When amorphous Co88P12 is calculated with DFT (r2SCAN) (remark: a learned potential made the glass; some cells are partly ordered; this method failed its lab check), the lattice thermal conductivity κL at 300 K is 0.93 W/mK.
We ran DFT (r2SCAN) on amorphous Co26Hf15Ni59 (remark: a learned potential made the glass; some cells are partly ordered; this method failed its lab check) and found that its lattice thermal conductivity κL at 300 K is 0.73 W/mK.
When amorphous B5Fe70P18Si7 is calculated with DFT (r2SCAN) (remark: a learned potential made the glass; this method failed its lab check), the lattice thermal conductivity κL at 300 K is 0.81 W/mK.
When amorphous Co71Ta18Si11 is calculated with DFT (r2SCAN) (remark: a learned potential made the glass; this method failed its lab check), the lattice thermal conductivity κL at 300 K is 0.64 W/mK.